Calculated properties

formula  space group  method  incompressibility [GPa]
MgInAlTe4  I-4  LDA  33